Computed values

When the AuRuTa (110) surface [I4mm, No. 107] (7.0 Å thin film) is calculated with LAK (remark: doubtful: it includes the strain energy of another functional's geometry), the E_surf is 1.65 J/m2.
We ran mBEEF on Au₂Ga₂ScY [P3̄m1, No. 164] and found that its average DOS within approximately ±0.2 eV of the Fermi level is 0.339 states/eV per atom.
When Ru5Ni [R32] is calculated with PET-OMat-S (machine-learned potential), the average volume per atom is 13.3 Å^3/atom.
We ran DFT-PBEsol on C₃N₂Zr₆ [C2/m, No. 12] and found that its average DOS within approximately ±0.4 eV of the Fermi level is 0.309 states/eV per atom, its Hill-averaged shear modulus GH is 147.0 GPa, its Hill-averaged Young's modulus is 357.2 GPa, its VRH Poisson's ratio is 0.215, its longitudinal sound speed in the polycrystalline material is 7.702 km/s and its transverse sound velocity vt of the polycrystalline aggregate is 4.642 km/s.
When Zn substituting for Ga in LaRhGa [P4/nmm] (1 in 8) is calculated with DFT-r2SCAN, the unit-cell edge length a is 4.356 Å, the c lattice constant is 7.127 Å, the mean dopant–neighbour distance over the 4 closest atoms is 2.590 Å and the relative variation of the volume per atom is 0.117 %.
We ran MS0 on a neutral In interstitial in InAl5As6 [R3] (24-atom cell, from the pure elements) (remark: doubtful: it includes the strain energy of another functional's geometry) and found that its formation energy is 3.91 eV.
We ran MACE-MPA-0 (machine-learned potential) on Sn_As in As₂Rh₂Sr [I4/mmm, No. 139] (on 1 of 10 sublattice sites) and found that its energy of substitution is 0.35 eV.
We ran DFT-PBEsol on In_Pd in PdSiZr [Pnma, No. 62] (on 1 of 8 sublattice sites) and found that its energy of substitution is 2.41 eV.
We ran r2SCAN+rVV10+SOC on a neutral Au vacancy (site 3 of 3) in Y2Au4ZnGa3 [P-4m2] (30-atom cell, from the pure elements) (remark: doubtful: it includes the strain energy of another functional's geometry) and found that its formation energy is 1.77 eV.
We ran DFT-r2SCAN on the (10-10) surface of La3RhIn3Sn2 [P-62m] (13.3 Å film) and found that its average nearest-neighbour interatomic distance is 2.951 Å, its height difference between the highest and lowest nuclei in the film is 11.59 Å and its min. internuclear distance is 2.813 Å.
When v_C⁰ (site 2 of 3) in C₅Hf₈N₃ [R3̄m, No. 166] (32-atom supercell) is calculated with DFT (LDA), the average DOS within approximately ±0.4 eV of the Fermi level is 0.229 states/eV per atom.
We ran DFT (LDA) on the In₂Ir₂Sr (100) surface [I4/mmm, No. 139] (6.7 Å thin film) and found that its theoretical energy gap is 0.00 eV.